First-principles data

| formula | symmetry | case | method | work function Φ [eV] |
|---|---|---|---|---|
| Fe8Al2Ge | C2/m | (51-1) surface | DFT-r2SCAN | 4.66 |
| Heusler Rh2MnSn | Fm-3m | (331) surface | DFT-r2SCAN | 4.32 |